Simulation summary

Q: What does r2SCAN give for MgSbSe2Br(010) (C2/m) (t_film = 7.9 Å)?
A: The valence band maximum below the vacuum level is 6.02 eV.

Task: estimate the r²SCAN+D3(BJ)-ATM result for Y substituting for Sc in a sheet of ScI3 (1 in 8).
Answer: valence band maximum below the vacuum level 6.58 eV

Q: What does LDA give for Ti2GeO6(001) (P42/mnm) (t_film = 17.6 Å)?
A: The valence band maximum below the vacuum level is 6.26 eV.

Task: estimate the MS0 result for UOSe(100) (P4/nmm) (t_film = 5.7 Å).
Answer: valence band maximum below the vacuum level 4.26 eV

Task: estimate the r2SCAN result for a (110) film of CaSnO3 (about 12 Å thick (on the ordered crystal's own axes), with Sr for the outermost Ca) (remark: doubtful: the cells may differ in a second way, such as a distortion that only some of them made, so their differences needn't come from the stated change).
Answer: valence band maximum below the vacuum level 5.28 eV

Q: What does LDA give for a (110)-oriented surface of SrPb2F6 (strontium lead fluoride) (Immm) (t_film = 10.1 Å)?
A: The valence band maximum below the vacuum level is 6.95 eV.

Task: estimate the r2SCAN result for the (010) surface of BaCu2HfSe4 (I222) (11.5 Å film).
Answer: valence band maximum below the vacuum level 5.65 eV

Task: estimate the HISS result for LaSeO3F(001) (P21/m) (t_film = 13.4 Å).
Answer: valence band maximum below the vacuum level 6.63 eV

Q: What does PBEsol give for a (010)-oriented surface of Pb2FeBiO6 (lead iron bismuth oxide) (C2/m) (t_film = 11.3 Å) (remark: not the ground state)?
A: The valence band maximum below the vacuum level is 5.34 eV.

Q: What does LDA give for a (001)-oriented surface of Cs2CaF4 (cesium calcium fluoride) (I4/mmm) (t_film = 22.1 Å)?
A: The valence band maximum below the vacuum level is 6.05 eV.

Q: What does SCAN+rVV10 give for the (010) surface of Mg3S2Se (Cc) (18.3 Å film)?
A: The valence band maximum below the vacuum level is 6.57 eV.

Task: estimate the HSE06 result for the (100) surface of Rb2NiH4 (I4/mmm) (8.8 Å film).
Answer: valence band maximum below the vacuum level 4.44 eV